First-principles data

Calculations on an O atom (bonded to 3 In; 2.27 Å from the defect) at interstitial H (charge +1; as a hydroxyl; nearest metals In at 2.4 Å, In at 2.6 Å, Ga at 2.9 Å, In at 3.0 Å and Ga at 3.1 Å) in amorphous InGaZnO4 with r2SCAN (remark: such values missed their lab check; a learned potential made the glass) yield a ¹⁷O quadrupolar coupling constant C_Q of 4.48 MHz and a quadrupolar asymmetry of 0.30.
With HSE06 on r²SCAN geometries, we obtain for an O atom (bonded to 1 Ga and 2 Zn; 3.29 Å from the defect) at interstitial H (charge +1; as a hydroxyl; nearest metals Zn at 2.4 Å, Zn at 2.5 Å, In at 2.5 Å, Zn at 2.5 Å and Ga at 2.6 Å) in amorphous In-Ga-Zn-O (In:Ga:Zn = 5:1:6) (remark: such values missed their lab check; a learned potential made the glass) a ¹⁷O quadrupolar coupling constant C_Q of 3.86 MHz.
With HSE06 on r²SCAN geometries, we obtain for an O atom (bonded to 1 In and 2 Ga; 3.11 Å from the defect) at an O vacancy holding one H (charge +1; as H on metal; the missing O was bonded to 4 Ga; nearest metals Ga at 1.8 Å, Ga at 2.0 Å, Ga at 2.2 Å, Ga at 2.2 Å and Ga at 3.3 Å) in amorphous In-Ga mixed oxide with a molar In-to-Ga ratio of 1:2 (remark: such values missed their lab check; a learned potential made the glass) a ¹⁷O quadrupolar coupling constant C_Q of 5.64 MHz.
Calculations on an O atom (bonded to 3 In at 2.13 to 2.20 Å) in amorphous In-Ga mixed oxide with a molar In-to-Ga ratio of 3:1 (quenched structure 4, no defects) with r²SCAN with semicore states (remark: such values missed their lab check; a learned potential made the glass) yield a ¹⁷O quadrupolar coupling constant C_Q of -3.48 MHz.